* BaCa₂PdO₅ [Immm]: r2SCAN states at the Fermi level 0.056 per eV per atom
* LaZn2Ga2 [I4/mmm]: r2SCAN plasma frequency 5.54 eV, rms Fermi velocity 8.51 ×10⁵ m/s, resistivity times mean free path 14.1 ×10⁻¹⁶ Ω m², lowest plasma frequency 4.65 eV, highest plasma frequency 5.94 eV, resistivity times mean free path along best axis 12.7 ×10⁻¹⁶ Ω m²
* C₃₀H₃₈N₆O₄ [P-1]: r²SCAN+rVV10 volume 8.5 Å³ per atom
* RbPaSe₂Cl [P2₁/m]: r²SCAN+rVV10 electrons per atom (filled shells, Rb 4p) 6.0, band centre from the valence band top (filled shells, Rb 4p) -11.54 eV, electrons per atom (filled shells, Pa 6d) 2.3, electrons per atom (filled shells, Pa 5f) 1.8, band centre from the valence band top (filled shells, Pa 5f) -1.06 eV, electrons per atom (filled shells, Se 4p) 4.6
* Sr₂IrPt₃Al₄ [P-4m2]: r2SCAN (remark: metallic, and in good metals electrons carry most of the heat) electronic thermal conductivity by Wiedemann Franz at 300 K 31 W/(m K), bulk over shear modulus 2.56, longitudinal sound speed 4.30 km/s, transverse sound speed 2.18 km/s, mean sound speed 2.45 km/s, Debye temperature 271 K, minimum lattice thermal conductivity 0.67 W/(m K)
* As2Te3O11 [P-1]: r²SCAN+rVV10 hole density of states mass 3.5 m_e, effective density of valence states at 300 K 1.6e+20 per cm³, distance to the next valence band 0.03 eV
* Sc₆GeP₂Te₃ [C2/m]: r2SCAN plasma frequency 3.27 eV, rms Fermi velocity 4.96 ×10⁵ m/s, resistivity times mean free path 23.7 ×10⁻¹⁶ Ω m², lowest plasma frequency 2.17 eV, highest plasma frequency 3.84 eV, resistivity times mean free path along best axis 17.3 ×10⁻¹⁶ Ω m²
* Ca₂InSi [P2₁/m]: r2SCAN resistivity times mean free path along worst axis 79.4 ×10⁻¹⁶ Ω m²